First-principles data

## CoNi₇Si₈ [P1̄, #2], Si self-interstitial
DFT-r2SCAN results
remark: with one Ni atom pushed out of its site, with the framework broken
binding energy of one added Si atom: -2.48 eV

## Hf₂TaC₃ [Pnma, #62], interstitial Si atom
DFT-r2SCAN results
binding energy of one added Si atom: -6.04 eV
volume that one added Si atom takes up: 17.9 Å³
change of the cell's net moment with one Si atom added: 0.00 μB

## GdScO2 [R-3m], interstitial Si
DFT-r2SCAN results
remark: may include the filling of a band
binding energy of one added Si atom: -2.18 eV

## β-gadolinium molybdate [P4̄2₁m, #113], interstitial Si atom
DFT-r2SCAN results
remark: with one Mo atom pushed out of its site, with the framework broken
binding energy of one added Si atom: -0.14 eV

## CoAl₄ [Cmmm, #65], interstitial Si atom
DFT-r2SCAN results
remark: with one Al atom pushed out of its site, with the framework broken
binding energy of one added Si atom: -0.64 eV

## Ba₂FeUO₆ [Fm3̄m, #225], interstitial Si atom
r²SCAN+U results
binding energy of one added Si atom: -0.75 eV
volume that one added Si atom takes up: 43.7 Å³
change of the cell's net moment with one Si atom added: -4 μB

## scheelite-type yttrium orthovanadate [I4₁/a, #88], interstitial Si atom
DFT-r2SCAN results
remark: with the framework broken
binding energy of one added Si atom: 1.03 eV

## AlRuO₄ [P2₁/c, #14], interstitial Si atom
DFT-r2SCAN results
remark: may include the filling of a band, with the framework broken
binding energy of one added Si atom: 6.06 eV